Calculated properties

* SnSr4O6 in No. 167: r2SCAN meta-GGA ΔE_f -2.74 eV per atom
* VCr7Ca8O32 in No. 23, (120) slab: the study of adsorption in BEEF-vdW (on RPBE's structures) BEEF-vdW error estimate for E_ads(H) 0.11 eV
* Au2Ta2C in No. 164: r2SCAN meta-GGA ρ 16.49 g/cm^3, energy relative to competing phases 15 meV/atom, cohesive energy 6.48 eV per atom, D(E_F) 0.44 per eV per atom
* Au2MgGeS4 in No. 121: HSE06 hybrid DFT calculated E_g (direct) 0.92 eV
* Ca3Dy2O6 in C2/m: HSE06 hybrid DFT (remark: 4f levels left out) calculated E_g (direct) 5.56 eV
* BaSr(CN2)2 in P4/nbm: r2SCAN+U ΔSCF, scaled to measurement estimated lowest 4f→5d absorption energy of Ce³⁺ 2.58 eV
* Ag3Y3Ba2NaTe9 in No. 63, neutral Na vacancy, Na-rich conditions: r2SCAN meta-GGA E_form 2.53 eV
* Ni6RhZn3Ga2 in P1, (001) surface: r2SCAN meta-GGA (remark: on the NiRhZn2 side of (001), C next to Rh, H to Ni and Rh) r2SCAN energy of CH4 fragments coadsorbed on neighboring sites 0.07 eV
* Cu2Si2O5 in No. 13: r2SCAN+U+rVV10 ΔE_f -2.17 eV per atom
* TcVSi4 in No. 11, (100) slab: r2SCAN meta-GGA surface energy per unit area 2.19 J/m2
* OsRuTi2 in No. 225: r2SCAN meta-GGA calculated E_gap 0.00 eV
* Hf2KN3 in No. 139: r2SCANh calculated E_g (direct) 2.52 eV, calculated band gap in the presence of spin-orbit coupling 2.43 eV, ρ 7.95 g/cm^3, energy relative to competing phases 13 meV/atom